First-principles data

DFT-HSE06 run on ZrGe (Cmcm), (001) plane strained biaxially by +1.5% finished: lowest ω_opt(Γ) (< 0 if imaginary) = 97.96 cm^-1